Calculated properties

[GGA-PBEsol] Mo1 O8 Ta2 (Cmm2, No. 35), at 10 GPa: hole effective mass mh* harmonically averaged over directions = 2.295 m₀
[rev-vdW-DF2] Pb2 S1 Se7 Sn6 (Cm, No. 8), biaxial ε∥ = +1%, (010) plane: cell volume per atom = 27.5 Å3/atom